Calculated properties

Within rev-vdW-DF2, NO adsorbed on Rh(111) precovered with 1.9 acac per nm² (1.57 nm² cell, acac: acetylacetonate) is found to have a shortest adsorbate-to-substrate N–Rh bond distance of 2.01 angstrom and a N–O bond length in the adsorbate of 1.21 angstrom.